First-principles data

When TiCoPtGa (space group I-4m2) (at p = 4 GPa) is calculated with MACE-MPA-0 (machine-learned potential), the lowest optical phonon at the zone centre (negative if imaginary) is 115.8 cm⁻¹.
We ran r2SCANh on CdHgSeTe (space group P3m1) and found that its calculated smallest direct gap is 0.291 eV.
When Cd8S6SeTe (space group R3m) is calculated with DFT-LDA (remark: doubtful: it includes the strain energy of another functional's geometry), the formation energy is -0.6 eV/atom.
We ran r2SCAN+SOC on Al5As2Sb3 (space group R3m) and found that its formation energy is -0.4 eV/atom.
When Hg6S5Se (space group P3m1) is calculated with Stillinger-Weber (force field) (remark: without LO-TO splitting), the highest zone-center phonon frequency is 347 cm-1.
We ran r2SCAN meta-GGA on SnGe2SiO8 (space group Immm) and found that its hole mass (harmonic mean over directions) is 1.358 m_e.
When HfZrTiSe6 (space group P312) is calculated with BEEF-vdW, the volume is 27 Å³/atom.
When BaTiF6 (space group Fm-3m) is calculated with HSEsol (remark: without LO-TO splitting), the highest zone-center phonon frequency is 651 cm-1.
When MgZn3Se2Te2 (space group P3m1) (at p = 8 GPa) is calculated with HSE06 hybrid DFT, the change in volume is -11.73 %.
When zinc metaborate (ZnB2O4) (space group C2/c) is calculated with SevenNet-l3i5 (machine-learned potential), the formation energy is -2.1 eV/atom.
When NiCuAl (space group Cmcm) (+2.4% biaxial strain in the (010) plane) is calculated with DFT (PBEsol), the lowest optical phonon at the zone centre (negative if imaginary) is 89.77 cm⁻¹.
We ran DFT (PBEsol) on VMo2CrO6 (space group R3) (at p = 8 GPa) and found that its volume is 9 Å³/atom.
We ran r2SCAN+rVV10 on Sn2GeS5Se (space group P3m1) and found that its volume is 23 Å³/atom.
We ran r2SCAN meta-GGA on Ag3Zn2Al (space group Cmmm) and found that its volume is 16 Å³/atom.
We ran r2SCAN-L on HgZn4Te5 (space group I-4) (remark: doubtful: it includes the strain energy of another functional's geometry) and found that its formation energy is -0.4 eV/atom.
We ran LAK on Sc2S2Te (space group Immm) and found that its hole mass (harmonic mean over directions) is 0.306 m_e.
When Ni3C (space group R-3c) (+2.4% biaxial strain in the (0001) plane, other dimensions held) is calculated with r2SCAN meta-GGA, the mean distance to the nearest neighbour is 1.885 Å, the shortest distance from Ni to its first shell of neighbours is 1.885 Å and the longest distance from Ni to its first shell of neighbours is 1.885 Å.
When SrAu2In (space group R-3m) is calculated with SCAN, the volume is 25 Å³/atom.
When SnTiTe4 (space group P2/m) (at p = 1.5 GPa) is calculated with DFT-LDA, the volume is 27 Å³/atom.
When Hg2AgAlTe4 (space group I-42m) is calculated with PET-OMAD-S (machine-learned potential), the bulk modulus is 44 GPa.
When BaSrGa2 (space group P4/mmm) is calculated with DFT-LDA, the formation energy is -0.4 eV/atom.
We ran LDA (VWN) on Ge2Se3 (space group R-3m) and found that its calculated band gap is 0.0 eV. When Ge2Se3 (amorphous) is measured, the optical gap is 1.8 eV.
When Sn3Si3GeC3 (space group Cm) is calculated with HSE06 hybrid DFT (remark: doubtful: the cell and its end members may not have kept one structure), the energy of mixing from Sn3Si4C3 and Sn3Ge4C3 in the Cm structure is 29.75 meV/atom.
We ran DFT (PBEsol) on B2 MgTl and found that its bulk modulus is 40 GPa.
We ran r2SCAN meta-GGA on Cs2LiAlCl6 (space group Fm-3m) (under biaxial strain of +2.25% in the (111) plane, other dimensions fixed) and found that its energy relative to the unstrained cell is 4.706 meV/atom and its mean in-plane stress, positive in tension is 1.220 GPa.
We ran LAK on Ba2CaNbO6 (space group C2/m) (-4.5% uniaxial strain along [100], other dimensions held) and found that its density of states within about 0.2 eV of the Fermi level is 0.933 states/eV per atom.
When ZrFe3Co2 (space group Imm2) is calculated with MACE-MPA-0 (machine-learned potential), the formation energy is -0.1 eV/atom.
We ran HSE06 hybrid DFT on Rb2SnCl4Br2 (space group I4/mmm) and found that its calculated smallest direct gap is 3.181 eV.
We ran HSE06 hybrid DFT on GaB4As4Sb (space group Imm2) (lattice fixed to that of GaB4P4Sb) and found that its calculated band gap is 0.4 eV.
When TiNbMnRu (space group Cmm2) is calculated with HSE06 hybrid DFT, the density of states within about 0.4 eV of the Fermi level is 0.215 states/eV per atom.
We ran SevenNet-0 (machine-learned potential) on Ag2InO4 (space group I41/a) and found that its lowest optical phonon at the zone centre (negative if imaginary) is 95.93 cm⁻¹.
When Al5P4Sb (space group R3m) (under biaxial strain of +0.5% in the (0001) plane) is calculated with r2SCAN meta-GGA (remark: doubtful: the differences between the cells may be largely numerical noise or rounding; without LO-TO splitting), the highest zone-center phonon frequency is 466 cm-1.